Calculated properties

Task: estimate the r2SCAN result for near-interface V_O, monoclinic HfO2(001) on amorphous SiO2 (0.2 Å into the monoclinic HfO2 from interface 1, at a site bonded to 2 Hf + 1 Si) (remark: one site in one model; the defect moves or rebonds away from this site; the same calculation in HSE06 missed its lab check).
Answer: trap energy above the monoclinic HfO2 valence band, +2/0 transition 3.39 eV